Computed values

formula  symmetry  method  remark  theoretical energy difference ΔE (absorption onset minus band gap) [eV]  direct absorption edge (α = 10 μm⁻¹) [eV]  direct contribution to the absorption coefficient at 589 nm [per μm]  ideal solar cell efficiency for a 0.5 μm thick absorber with direct absorption only [%]
Rb2Ba2US6  C2/m  r²SCAN+rVV10 shifted to the HSE06 gap  -  0.36  2.86  0.00  7.3
Cu$_{3}$PSe$_{4}$ (copper selenophosphate)  I-42m, tetragonal  r²SCAN shifted to the HSE06 gap  -  0.08  1.57  32  28.3
Y$_{2}$PrTl$_{3}$Te$_{6}$  C2/m, monoclinic  r²SCAN+rVV10 shifted to the HSE06 gap  4f levels left out  1.28  2.77  0.12  6.2
Ag2NiFeF7  Imma  r²SCAN+U shifted to the HSE06 gap  -  0.13  5.45  0.00  8.0